First-principles data

At the HSE06 hybrid DFT level, boron at an interstitial site in 4H-SiC (4H polytype, charge 0, spin 1/2, about Cs symmetry, nucleus: Si with 3 C at 1.86 to 1.87 Å and 1 B at 1.87 Å, 2.88 Å from the atom with the most spin) (remark: this charge is never the stable one; the isotropic part lacks core polarization) shows a ²⁹Si principal hyperfine coupling constant (smallest in magnitude) of -117 MHz, a ²⁹Si hyperfine parameter A$_2$ (principal values ordered by magnitude) of -117 MHz and a ²⁹Si HF tensor principal value A$_{ii}$ (largest in magnitude) of -157 MHz.
At the HSE06 hybrid DFT level, the indium–boron complex (In$_{\mathrm{Si}}$–B$_{\mathrm{Si}}$) in diamond cubic Si (charge -1, spin 1/2, about C3v symmetry, nucleus: Si with 4 Si at 2.36 Å, 6.33 Å from the atom with the most spin, mean of 3 alike) (remark: the isotropic part lacks core polarization) shows a ²⁹Si principal hyperfine coupling constant (smallest in magnitude) of -1.23 MHz, a ²⁹Si hyperfine parameter A$_2$ (principal values ordered by magnitude) of -1.24 MHz and a ²⁹Si HF tensor principal value A$_{ii}$ (largest in magnitude) of -5.25 MHz.
At the HSE06 hybrid DFT level, a sulfur dopant on a nitrogen site in β-Si$_3$N$_4$ (charge -2, spin 1/2, on the N site with 3 Si at a mean 1.74 Å, about C1 symmetry, nucleus: Si with 4 N at 1.70 to 1.75 Å, 5.49 Å from the atom with the most spin) (remark: this charge is never the stable one; the isotropic part lacks core polarization) shows a ²⁹Si principal hyperfine coupling constant (smallest in magnitude) of -18.4 MHz, a ²⁹Si hyperfine parameter A$_2$ (principal values ordered by magnitude) of -18.5 MHz and a ²⁹Si HF tensor principal value A$_{ii}$ (largest in magnitude) of -21.7 MHz.
At the HSE06 hybrid DFT level, the carbon–arsenic complex (C$_{\mathrm{Si}}$–As$_{\mathrm{Si}}$) in alpha-quartz SiO$_2$ in P3$_2$21, no. 154 (charge 0, spin 1/2, about C1 symmetry, nucleus: Si with 4 O at 1.61 to 1.62 Å, 3.18 Å from the atom with the most spin) (remark: this charge is never the stable one; the isotropic part lacks core polarization) shows a ²⁹Si principal hyperfine coupling constant (smallest in magnitude) of -1.14 MHz, a ²⁹Si hyperfine parameter A$_2$ (principal values ordered by magnitude) of -1.39 MHz and a ²⁹Si HF tensor principal value A$_{ii}$ (largest in magnitude) of -7.12 MHz.
According to HSE06 hybrid DFT, a copper dopant on a silicon site in sinoite (Si$_2$N$_2$O) (charge -2, spin 1/2, about C1 symmetry, nucleus: Si with 1 O at 1.57 Å and 3 N at 1.74 to 1.75 Å, 3.02 Å from the atom with the most spin) (remark: the isotropic part lacks core polarization) has a ²⁹Si principal hyperfine coupling constant (smallest in magnitude) of -7.40 MHz, a ²⁹Si hyperfine parameter A$_2$ (principal values ordered by magnitude) of -7.99 MHz and a ²⁹Si HF tensor principal value A$_{ii}$ (largest in magnitude) of -11.6 MHz.